| compound | system | functional | remark | result |
|---|---|---|---|---|
| freestanding HfO2 membrane with (010) faces and 6 cation layers, derived from the polar oIII polymorph (Pca2_1) | polar axis c, with 1 × (O replaced by 2 Cl) on each face per 26 Å² cell | r2SCAN+rVV10 | the same calculation in HSE06 missed its lab check; the k-mesh can miss a band edge | ionisation energy from the bulk band edge (mean of both faces) 8.91 eV |
| free-standing ZrO2 slab (parent phase: monoclinic P21/c, orientation: (111), cation layers: 3) | in-plane lattice relaxed, with areas as cut, bare | one-shot HSE06 on r2SCAN+rVV10 orbitals and geometries | this method missed its lab check; the k-mesh can miss a band edge | ionisation energy from the bulk band edge (mean of both faces) 7.97 eV |
| freestanding Hf0.5Zr0.5O2 membrane with (101) faces and 6 cation layers, derived from the polar oIII polymorph (Pca2_1) | polar axis c, Hf and Zr in alternate planes, with 1 × (F⁻ added on the positive face and O replaced by F on the negative face) per 37 Å² cell | one-shot HSE06 on r2SCAN+rVV10 orbitals and geometries | not checked against measurements; the k-mesh can miss a band edge | IE (positive polar face) 7.88 eV; ionisation energy I of the surface with negative bound charge 8.20 eV; electron affinity (EA) on the face with positive polarisation charge 2.57 eV; electron affinity E_vac − E_C on the side with negative bound polarization charge 2.90 eV; calculated bandgap (counting any surface states) 5.30 eV |